1. Ni1 Pt3 Sb4 Sc4 (space group P4̄3m, cubic): HSE06 hybrid DFT (remark: doubtful: it includes the strain energy of another functional's geometry) energy of mixing from ScPtSb and ScNiSb in the F-43m structure 11.16 meV/atom